Calculations on ordered AlP$_{0.5}$As$_{0.25}$Sb$_{0.25}$ (Pmm2) with SevenNet-l3i5 (machine-learned potential) yield a bulk modulus B$_{0}$ of 64 GPa.
With DFT (LDA), we obtain for GeSi$_{2}$ (P$\bar{3}$m1) (+2% isotropic strain within the (0001) plane) an electron band mass of 0.27 mₑ.